Simulation summary

trizinc dinitride (Fmmm), under uniaxial strain of -3.6% in the [001] direction; r²SCAN (remark: doubtful); strain energy Es: 14.85 meV/atom
lutetium orthoniobate (I41/amd); N12; calculated band gap Eg: 4.20 eV
Ag2GeSiTe4 (Fmm2), +1% uniaxial strain along [001]; PBEsol; atomic volume: 29.7 Å^3/atom
ZrV2 (P6/mmm); r²SCAN; near-Fermi-level density of states (DOS, window half-width ≈ 0.2 eV): 1.477 states/eV per atom